Nb3Zr2W3 [Immm] was studied in PBEsol, where its minimum optical phonon frequency ω_min at the Γ point (imaginary modes negative) equals 81.52 cm⁻¹. ZnCd7SeTe7 [Pmm2] was studied in HSE06, where its theoretical E_g^dir equals 1.362 eV.